Task: estimate the r2SCAN+D4 result for AlSiS in R-3m (orbitals: Al S Si).
Answer: Si p contribution to the monolayer conduction band minimum 6 %

Q: What does r²SCAN give for CdMn$_3$SeS$_3$ in P3m1?
A: The atomic volume is 23.2 Å^3/atom.

Task: estimate the r²SCAN result for W8CuAl5 in P4/mmm.
Answer: shear modulus G 93 GPa and tensile modulus 244 GPa

Q: What does r2SCAN+rVV10 give for Mg$_3$Pt$_4$In$_8$ in Pm-3m?
A: The enthalpy of formation is -0.37 eV/atom.

Task: estimate the r²SCAN result for W$_6$OsPt in Pm-3.
Answer: total magnetic moment per atom 0.00 Bohr magnetons per atom

Q: What does HSE give for Cu3Au3Nb2Se8 in R3m?
A: The computed band-gap energy is 1.87 eV.

Q: What does HSE give for Cu10HgZn4Ge4SiTe20 in I-4?
A: The mass per unit volume is 5.96 g/cm^3 and the decomposition energy (negative if stable) is 5 meV/atom.

Task: estimate the HSE result for AlGe in Pbca.
Answer: computed band-gap energy 0.32 eV

Q: What does r2SCAN+rVV10 give for the (001) ReF$_4$ surface in I4/mmm?
A: The surface formation energy is 0.35 J/m^2.

Task: estimate the Boltzmann transport at a constant relaxation time (r2SCAN's bands fitted to HSE06's, with spin-orbit coupling) result for sulvanite-type Cu$_3$TaTe$_4$ (temperature: 900, bands: hse06, doping: 19).
Answer: S (n$_e$ = 10¹⁹ cm⁻³, T = 900 K, constant τ) -538 uV/K, transport effective mass at an electron density of 10¹⁹ cm⁻³ and 900 K 1.52 mₑ, N$_v$*K* for 10¹⁹ electrons/cm³ at T = 900 K 1.7, maximum n-type power factor at 900 K (τ = 10 fs) 37.5 μW/(cm K²), (S²σ)_max for electron doping along the highest-PF axis (CRTA, τ = 10 fs, T = 900 K) 37.5 μW/(cm K²) and best-to-worst-axis S²σ ratio at 900 K, at the electron concentration that maximises the best-axis S²σ 1.0

Q: What does r²SCAN give for SrBi$_2$Ti$_2$Nb$_2$O$_{12}$ in P-4m2?
A: The enthalpy of formation is -2.55 eV/atom.

Q: What does r²SCAN give for the (20-25) Dy$_2$Ir$_3$Al surface in R-3m?
A: The workfunction is 3.70 eV.